Computed values

Formula & Symmetry & Functional & Calculated band gap [eV] \\
\hline
Sn$_{2}$MgO$_{5}$ & Cmcm, no. 63 & TASK & 3.57 \\